First-principles data

DFT-r2SCAN gives Cu2HgSnS4 (Pmn21) a volume of 21.3 Å3/atom.

DFT-HSE06 gives the (110) face of LiHTe (Pmc2_1) (11.2 Å film) a calculated band gap Eg of 3.26 eV.

DFT-PBEsol gives the (100) face of SrLi2GeS4 (I-42m) (16.3 Å film) an average nearest-neighbor distance ⟨dNN⟩ of 2.367 Å, a slab thickness d between the centres of the outermost atoms of 15.82 Å and a min. internuclear distance of 2.190 Å.

r2SCAN+D3(BJ)-ATM gives S_As in K2SiAs2 (Ibam) (1 in 12) a ΔE_sub of -0.12 eV.

DFT-HSE06 gives Al_Ga (5-fold site) in Ca-Pt-Ga compound CaPt4Ga6 (P-6m2) (1 in 18) a ΔE_sub of -0.60 eV.

DFT-r2SCAN gives Pd substituting for Cu in Zr2CuP (Amm2) (1 in 7) a length of lattice vector a of 3.690 Å, a lattice parameter b of 3.721 Å, a unit-cell parameter c of 10.05 Å, a mean dopant–neighbour distance over the 2 closest atoms of 2.440 Å and a ΔV_atom/V_atom of 0.939 %.

DFT-HSE06 predicts that PtCs2IClBr2 (Pm) has a ΔEf of -1.39 eV atom⁻¹.

DFT-HSE06 predicts that the (11-20) surface of Fe5Ge (P-3m1) (6.0 Å film) (remark: doubtful: it includes the strain energy of another functional's geometry) has a surface energy per unit area of 1.71 J/m^2.

DFT-PBEsol gives the (110) surface of CrTaC2 (P4/mmm) (4.3 Å film) an E_vac − EF of 3.89 eV.

DFT-HSE06 gives the (100) face of Co-Cu compound Co2Cu5 (C2/m) (8.2 Å film) (remark: doubtful: the cells may be in different spin or electronic states, so their differences needn't come from the stated change) an E_vac − EF of 4.37 eV.

SevenNet-0 (machine-learned potential) gives CuPt-ordered GaP0.5As0.5 a volume of 22.2 Å3/atom.

DFT-PBEsol gives the (010) face of barium gallium tin antimonide (BaGaSnSb3) (P2_1/m) (4.5 Å film) an average nearest-neighbor distance ⟨dNN⟩ of 2.801 Å, a slab thickness d between the centres of the outermost atoms of 2.682 Å and a min. internuclear distance of 2.579 Å.

SevenNet-l3i5+D3(BJ) (machine-learned potential) gives tin platinum sulfide (Sn2PtS6) (C2/m) a ΔEf of -0.50 eV atom⁻¹.

PBEsol+DMFT gives ordered Hf0.875Ti0.125C (P4/mmm) a largest local d moment surviving at long times in the paramagnet of 0.044 μ_B and a max. d-shell μ_inst of 1.478 μ_B.

r2SCAN+D3(BJ) predicts that neutral Nb_Ta (site 2 of 4) in tantalum niobium tungsten phosphide (Ta4NbWP6) (Imm2) (36-atom cell) has a DOS within ~0.4 eV of EF of 0.225 states/eV per atom.

DFT-PBEsol gives Zn substituting for Ni in Mg2Ni3As (R-3m) (1 in 12) a ΔE_sub of 0.58 eV.

r2SCAN+SOC predicts that TaAs2 (I4/mmm) has a DOS within ~0.2 eV of EF of 0.429 states/eV per atom and an average band velocity magnitude at EF of 9.051 10⁵ m/s.

DFT-r2SCAN gives WMoCuYO8 (P1) a volume of 12.8 Å3/atom.

DFT-HSE06 predicts that lanthanum yttrium boride (LaY2B6) (R-3m) has a calculated band gap Eg of 0.00 eV.

DFT-HSE06 gives the (110) face of Fe-Ni-Cu compound Fe2Ni3Cu (P4/mmm) (10.5 Å film) a DOS within ~0.2 eV of EF of 0.257 states/eV per atom, a DOS spin polarization near EF of -13.51 % and a maximum spin magnetic moment on a single atom of 3.400 μ_B.

MS1 predicts that Cu4CoSn2S7 (C2) (remark: not the ground state; doubtful: the gap is so narrow that the bands may be crossed or inverted) has a calculated band gap Eg of 0.12 eV.

PBE0 gives O_P (site 3 of 4) in Ga2In5P4As3 (Cm) (1 in 12) (remark: doubtful) a net μ_spin per cell of 0.000 μ_B and a maximum spin magnetic moment on a single atom of 0.000 μ_B.

When WK3O3F3 (monoclinic, Cm) is measured, the band gap is 4.3 eV (298 K, minimum energy of interband transitions). DFT-HSE06 gives WK3O3F3 (R3) a calculated largest eigenvalue gap in the neighborhood of the Fermi level of 6.196 eV and a calculated E_LUMO − E_HOMO of 6.196 eV.

DFT-r2SCAN predicts that neutral V_Ga in Y-Co-Ga compound Y2Co2Ga (P4/mbm) (30-atom cell) has a DOS within ~0.4 eV of EF of 0.808 states/eV per atom, a DOS spin polarization near EF of -32.83 %, a net μ_spin per cell of 11.84 μ_B and a maximum spin magnetic moment on a single atom of 1.469 μ_B.